Calculated properties

We ran LAK ΔSCF on r²SCAN geometries on an O atom (neighbours Zn at 1.84 Å (which has 4 O), Ga at 1.92 Å (4 O), In at 2.08 Å (5 O); 3.6 Å from the defect) at interstitial H (charge -1; as H on metal; nearest metals Ga at 1.7 Å, In at 2.0 Å, In at 2.4 Å, In at 3.2 Å and Ga at 3.4 Å) in low-density amorphous InGaZnO$_4$ (4.75 g/cm³) (remark: not checked against measurements; a learned potential made the glass; usually not the lowest form at this charge; without the cell's charged background, about 0.2 eV higher per unit of positive charge) and found that its ΔE$_B$(O 1s) with respect to the pristine-film O average is -0.49 eV.

We ran PBEsol ΔSCF on r²SCAN+rVV10 geometries on an O atom (in C6H15HfO3; bonded to H and Hf; accepting an H bond from O) of the adsorbed product of the step O-Hf(OiPr)3* + H2O → O-Hf(OH)(OiPr)2* + iPrOH (earlier: Hf(OiPr)4 monomer binds at O-H and loses OiPr as iPrOH) on OH-terminated α-cristobalite SiO$_2$(101) bearing 4.9 single Si–OH groups per square nanometer (coverage 0.61 × 10¹⁴ cm⁻²) (remark: not checked against measurements; the product may have lower forms) and found that its O 1s chemical shift referenced to the oxygen atom bonded to 2 H in the free H$_2$O molecule is -2.26 eV.